First-principles data

According to LDA, LaScP2 in P4/mmm has an enthalpy of formation of -1.38 eV/atom.

At the SCAN+rVV10 level, Sn2PbS2I2 in C2/m shows a formation energy referenced to the C2/m phases of Pb₃S₂I₂ and Sn₃S₂I₂ of -7.400 meV/atom.

At the LDA level, stannite Cu2CdSnS4 in I-42m (at 6 GPa) shows a frequency of the lowest Γ-point optical mode (negative values denote imaginary frequencies) of 46.00 cm⁻¹.

At the DD-PBE0 level, Ca2MgPAs in Cmc21 (+2.4% biaxial strain in the (010) plane, other dimensions held) shows a calculated smallest direct gap of 2.264 eV.